Simulation summary

Within r2SCAN+rVV10, tetrakis(dimethylamido)hafnium adsorbed on a full inhibitor layer of tris(dimethylamino)(methyl)silane (bound by SiMe(NMe2)3 + H* → SiC5H15N2* + C2H7N; 1.4 per nm²) on amorphous SiO2 with 4.1×10¹⁴ OH/cm² (1.45 nm² periodic slab model) (remark: not checked against measurements; one patch of a glass that a learned potential made; the slab has a lower form) is found to have a molecular adsorption energy (negative if bound) of -0.95 eV.
Within optB88-vdW//r2SCAN+rVV10, the reaction O-[C4H12NSi]* + Hf(NMe2)4 → O-Hf(NMe2)3* + [C4H12NSi]NMe2 (Hf(NMe2)4 = tetrakis(dimethylamido)hafnium) at a full inhibitor layer of bis(dimethylamino)dimethylsilane (bound by SiMe2(NMe2)2 + H* → SiC4H12N* + C2H7N; 1.7 per nm²) on amorphous HfO2 with 6.7×10¹⁴ OH/cm² (1.19 nm² periodic slab model) (remark: not checked against measurements; one patch of a glass that a learned potential made; other bonds change too) is found to have a reaction energy (from the separated reactants to the adsorbed products) of -0.12 eV and a reaction energy (from the separated reactants to the separated products) of -0.41 eV.
Within r2SCAN meta-GGA, H at the Σ5 (001) twist grain boundary in bcc Mo (interstitial, 2.01 solute atoms per nm²) is found to have a shortest H-Mo distance of 2.05 Å, a Bader charge of the H solute of -0.46 e and an expansion normal to the boundary, relative to the clean one of 0.03 Å.
Within RPBE//r2SCAN+rVV10, the reaction Zn(dmae)* + F* → Zn vacancy + ZnF(dmae)(g) (dmae = 2-dimethylaminoethoxide) at a top Zn atom (originally bonded to 4 F and 1 O) on fluorinated wurtzite ZnO (10-10) surface with an F coverage of 11.9 nm⁻² (in-plane supercell area: 1.34 nm2) (remark: not checked against measurements; the surface is metastable, as it has a lower form) is found to have a desorption energy of the etch product of 1.79 eV.
A Zn atom (bonded to 4 O; 3.63 Å from the defect) at interstitial H (charge -1; as a hydroxyl; nearest metals Zn at 2.4 Å, Zn at 2.5 Å, In at 2.6 Å, Zn at 2.7 Å and In at 2.9 Å) in non-crystalline In-Zn oxide of metal composition In:Zn = 1:5 was studied in HSE06 on r2SCAN geometries (remark: such values missed their lab check; a learned potential made the glass; it may ionize in a larger cell; metals trap two of the electrons, and in HSE06 such forms are almost never as stable as charge +1), where its quadrupole coupling C_Q of ⁶⁷Zn equals -20.1 MHz.
Within r2SCAN-D4//ωB97X-D3(BJ), the GeI + O channel of gas-phase GeOI dissociation (remark: not checked against measurements) is found to have a bond dissociation energy at 0 K of 4.38 eV.
Within HSE06 on r2SCAN geometries, an O atom (neighbours Ga at 1.89 Å (which has 4 O), In at 2.05 Å (5 O), In at 2.09 Å (6 O); 3.39 Å from the defect) at interstitial H (charge -1; as H on metal; nearest metals Ga at 1.6 Å, Zn at 2.4 Å, Zn at 2.4 Å, Zn at 2.8 Å and In at 3.0 Å) in amorphous InGaZnO4 with a low mass density of 5.24 g cm⁻³ (remark: such values missed their lab check; a learned potential made the glass; usually not the lowest form at this charge) is found to have a quadrupole coupling C_Q of ¹⁷O of 5.86 MHz and a field-gradient asymmetry η of 0.41.
Within r2SCAN+rVV10//rev-vdW-DF2, COH(ads) → CO(ads) + H(ads) on NiSi(010) (Ni/Si termination, b < a < c) (remark: not checked against measurements) is found to have a reaction energy (each species adsorbed separately) of -0.77 eV.
A Ga atom (neighbours O at 1.84, 1.86, 1.86 and 1.86 Å; nearest metal Ga at 2.75 Å; 4.21 Å from the defect) at an O vacancy holding one H (charge 0; as H on metal; the missing O was bonded to 3 Ga; nearest metals Ga at 1.6 Å, Ga at 1.7 Å, Ga at 1.9 Å, Zn at 3.2 Å and Ga at 3.3 Å) in amorphous Ga-Zn oxide (Ga:Zn = 5:1) was studied in LAK on r2SCAN geometries (remark: a learned potential made the glass; this form is never the stable one in HSE06), where its net s spin on the atom (in its PAW sphere) equals 0.003 electrons, its net p spin on the atom (in its PAW sphere) equals 0.003 electrons and its net d spin on the atom (in its PAW sphere) equals 0.000 electrons.
Within PBE0-D3(BJ), the gas-phase reaction Ti(CH3CH(CH3)O)4 → TiH(CH3CH(CH3)O)3 + CH3C(CH3)O (remark: not checked against measurements) is found to have a reaction enthalpy at 298 K of 203.9 kJ/mol and a reaction entropy at 298 K and 1 bar of 198 J/(mol K).
Within PBEsol (partly with r2SCAN force constants) + T-matrix and Boltzmann transport, substitutional Ca in cubic diamond (carbon) (q = -2, n_def = 1 × 10²⁰ cm⁻³, no scattering by free carriers) (remark: the same calculation in r2SCAN missed its lab check on dopants that give free carriers; from a small supercell, whose images affect the defect strongly) is found to have a mean phonon-defect scattering rate from the mass change alone (4 THz) of 0.29 ns⁻¹, a mean phonon-defect scattering rate from the mass change alone (6 THz) of 1.9 ns⁻¹, a mean phonon-defect scattering rate from the mass change alone (8 THz) of 9.0 ns⁻¹, a mean phonon-defect scattering rate from the mass change alone (12 THz) of 170 ns⁻¹, a mean phonon-defect scattering rate from the mass change alone (16 THz) of 110 ns⁻¹ and a mean phonon-defect scattering rate from the mass change alone (24 THz) of 71 ns⁻¹.
S on the N site in aluminum nitride (AlN) (charge +1, atom: N with 4 Al at 1.91 to 1.93 Å, 4.9 Å from the defect) was studied in HSE06 ΔSCF on r2SCAN geometries (remark: such values missed their lab check), where its core-level N 1s binding-energy shift (relative to the perfect crystal) equals 0.60 eV.
Within RPBE on r2SCAN geometries, Au hopping between interstitial positions in hexagonal tantalum disilicide (TaSi2) in No. 180 (remark: not checked against measurements) is found to have a migration barrier (along [100]) of 1.06 eV, a migration barrier (in all three dimensions) of 1.07 eV and a solution energy at the highest saddle (against bulk Au) of 5.61 eV.
Within r2SCAN meta-GGA, cubic CaPd3O4 in No. 223 (DFT-r2SCAN optimised crystal structure) (remark: it has a gap, or nearly one, in some functional, so may be no metal) is found to have a ballistic conductance per area (across the (001) plane) of 0.0667 ×10¹⁵ S/m², a ballistic conductance per area (across the (110) plane) of 0.0688 ×10¹⁵ S/m² and a ballistic conductance per area (across the (111) plane) of 0.0693 ×10¹⁵ S/m².
Within B3LYP-D4/C-PCM with no outer waters, aqueous-phase [SnCl(OH)2]− (trigonal pyramidal, spin multiplicity 1) is found to have a bond length from Sn to Cl of 2.632 Å, a shortest bond length from Sn to hydroxide of 2.101 Å and a longest bond length from Sn to hydroxide of 2.112 Å.
Within transition-state theory on r2SCAN+rVV10, the reaction P=O + NH3 → P(NH2)-OH of one molecule with one P=O bond in amorphous Si28B6P4O75 (BPSG, 3 B : 2 P : 14 Si) (for a typical P=O bond of 1.45 Å, d(P–O) = 1.45, 1.57, 1.57, 1.60 Å at the attacked P, doubly bonded O coordinated to 1 P) (remark: not checked against measurements; the glass is a bond-switching model; other bonds change too; may be several orders of magnitude too high; no tunnelling or back reaction) is found to have a log10 of the rate per bond in s⁻¹ (in equilibrium with the gas at 1 bar, 25 °C) of -19.7.
Within r2SCAN meta-GGA, a-In-Zn-O (In:Zn = 1:3) containing an H_i defect (-1 charge state, OH with O bonded to Zn×2 (1.92/2.13 Å), d(H···O) = 2.06 Å to the next O) (remark: a learned potential made the glass; this method's wavenumbers just missed their lab check) is found to have a harmonic O-H stretch wavenumber of 3666 cm-1, a O-H bond length of 0.967 Å and a Bader charge of H of 0.57 e.
The reaction PH3(g) → PH2* + H* (dissociative adsorption; PH2 goes to the Ga atom and H to the P atom) at two bonded surface atoms (bare Ga and bare P) on pristine GaP(110) (computational cell spanning 1.25 nm^2) was studied in r2SCAN+rVV10 (remark: not checked against measurements), where its adsorption energy before reaction (negative if bound) equals -0.88 eV and its reaction energy (from the separated reactants to the product) equals -0.86 eV.
Within CCSD(T)//ωB97X-D3(BJ), the unimolecular gas-phase decomposition of Te(CF3)Cl to TeCl + CF3 (remark: not checked against measurements) is found to have a bond dissociation energy at 0 K of 2.07 eV.
Within optB86b-vdW, antiparallel bilayer SnS2 with AbC AcB stacking (sites labeled bottom to top, uppercase for anions and lowercase for cations) (remark: not checked against measurements) is found to have a valence band maximum relative to the vacuum above of -6.849 eV and a conduction band minimum relative to the vacuum above of -5.478 eV.
the gas-phase dissociation Si(SiMe3)Cl3 → SiCl3 + SiMe3 was studied in ωB97M-V//ωB97X-D3(BJ) (remark: not checked against measurements), where its bond dissociation energy at 0 K equals 3.66 eV.
Within scalar-relativistic r2SCAN, an isolated pair of neutral I and W atoms (lowest electronic state found, the interaction energy over the bare nuclei's repulsion) (remark: not checked against measurements; lacks spin-orbit coupling, which matters here) is found to have a screening function (1.2 Å apart) of 0.00285, a screening function (1.3 Å apart) of 0.00207, a screening function (1.4 Å apart) of 0.00150, a screening function (1.5 Å apart) of 0.00106, a screening function (1.6 Å apart) of 0.000732 and a screening function (1.8 Å apart) of 0.000308.
the surface reaction AlHBr2* → AlHBr* + Br* on the Al-terminated γ-TiAl(110) surface was studied in optB88-vdW//rev-vdW-DF2 (remark: this method puts whole depositions too far uphill), where its reaction energy (each species adsorbed separately) equals 0.26 eV.
an isolated neutral K–Os atom pair (lowest electronic state found, unrestricted calculation) was studied in scalar-relativistic r2SCAN, where its expectation value of S² (1.3 Å apart) equals 0.76, its expectation value of S² (1.4 Å apart) equals 0.75, its expectation value of S² (1.5 Å apart) equals 0.75, its expectation value of S² (1.6 Å apart) equals 0.76, its expectation value of S² (1.8 Å apart) equals 0.77 and its expectation value of S² (2 Å apart) equals 3.81.